Formula, Space group, Functional, Remark, TO phonon frequency at Γ [cm⁻¹], experiment
1T-zirconium disulfide, P-3m1, PBE0, the highest polar mode's, 343, -
β-silver molybdate, -, r²SCAN+rVV10, the highest polar mode's, 788, -
zinc-blende ZnS, F-43m, HSE06, -, 271, "zone-centre TO phonon 274 cm⁻¹ (cubic, 300 K)"
β-manganese(II) sulfide, -, revTPSS, -, 287, -
cubic silicon pyrophosphate (SiP2O7), Pa-3, PBEsol, the highest polar mode's, 1188, -
cubic lead(II) fluoride, -, BLYP, -, 88.2, "zone-centre TO phonon 102 cm⁻¹ (fluorite, 298 K)"
orthorhombic ZrSnS3, Pnma, r2SCAN, the highest polar mode's, 332, -
B2 cesium bromide, -, LDA, -, 81.6, "zone-centre TO phonon 73 cm⁻¹ (CsCl type, infrared reflectivity oscillator fit)"
rock salt silver(I) fluoride, Fm-3m, PBE+D3, -, 181, zone-centre TO phonon 176 cm⁻¹ (low temperature)
zinc blende indium arsenide, -, optB86b-vdW, -, 205, zone-centre TO phonon 217 cm⁻¹ (bulk)
orthorhombic Sb2Se3, Pnma, BLYP, it relaxed far from the starting structure; the highest polar mode's, 220, -
HoPO4, I41/amd, r²SCAN+D4, the highest polar mode's, 1067, -
orthorhombic terbium manganite (TbMnO3), Pnma, HSE06, the highest polar mode's, 590, -
3C-silicon carbide, F-43m, MS2, -, 811, "zone-centre TO phonon 793 cm⁻¹ (3C (zincblende), inelastic X-ray scattering)"
δ-titanium nitride, -, vdW-DF-cx, -, 537, -
portlandite (slaked lime), -, B3LYP, the highest polar mode's, 3832, -
bromargyrite (silver bromide), -, HSE06, -, 66.6, "zone-centre TO phonon 79.6 cm⁻¹ (single crystal, 298 K)"
rock salt lanthanum monosulfide, -, revPBE, -, 244, -
orthorhombic molybdenum(VI) oxide, -, r²SCAN+D4, the highest polar mode's, 1054, -
zircon-type scandium phosphate, -, r²SCANh, the highest polar mode's, 1091, -
cassiterite (tin dioxide), -, B3LYP, the highest polar mode's, 573, -
BN, F-43m, revPBE+D3, -, 1055, "zone-centre TO phonon 1054.7 cm⁻¹ (cubic, zinc blende, 298 K, Raman scattering)"
TlCl, Pm-3m, MS2, -, 50.8, zone-centre TO phonon 63 cm⁻¹ (infrared reflectivity oscillator fit)
rutile ruthenium(IV) oxide, -, B3LYP, the highest polar mode's, 609, -
cubic thallium(I) iodide, -, "PET-OMat, harmonic, on a structure that the potential relaxed and DFT didn't", too near zero to be told from an imaginary frequency, 5.07, zone-centre TO phonon 52 cm⁻¹ (CsCl type)
wulfenite (PbMoO4), I41/a, HSE06, the highest polar mode's, 783, -
zinc blende cadmium telluride, F-43m, HSEsol, -, 144, "zone-centre TO phonon 140 cm⁻¹ (single crystal, 293 K, polished on pitch, infrared reflectivity)"
sulvanite Cu3VS4, -, PBEsol, the highest polar mode's, 451, -
CsCl-type TlBr, Pm-3m, MS2, -, 37.6, zone-centre TO phonon 43 cm⁻¹ (infrared reflectivity oscillator fit)
gamma-copper(I) bromide, F-43m, "PET-MAD, harmonic, on a structure that the potential relaxed and DFT didn't", -, 136, "zone-centre TO phonon 135 cm⁻¹ (zincblende, 40 K)"
zinc-blende InP, F-43m, rVV10, -, 283, zone-centre TO phonon 9.11 THz (cubic)
rock salt lithium bromide, Fm-3m, "PET-OMat, harmonic, on a structure that the potential relaxed and DFT didn't", -, 144, zone-centre TO phonon 170.9 cm⁻¹ (300 K)